Crystal & Symmetry & Case & Theory & Volume [Å³/atom] \\
\hline
cubic chromium ditelluride & Pa-3 & spin-polarized, FM & DFT-PBEsol & 22.7 \\